Computed values

With HSE06 on r²SCAN geometries, we obtain for a Zn atom (bonded to 4 O at 1.89 to 2.05 Å) (the lower in coupling of 2 such) in low-density amorphous InGaZnO4 (4.75 g/cm³) (defect-free, quenched sample 5) (remark: such values missed their lab check; a learned potential made the glass) a zinc-67 quadrupolar coupling C_Q of -24.4 MHz. With r²SCAN with semicore states, we obtain for a Zn atom (bonded to 4 O at 1.93 to 2.09 Å) in amorphous multicomponent oxide with In, Ga and Zn cations in a mole ratio of 5:1:3 (defect-free, quenched sample 2) (remark: such values missed their lab check; a learned potential made the glass) a zinc-67 quadrupolar coupling C_Q of 25.6 MHz.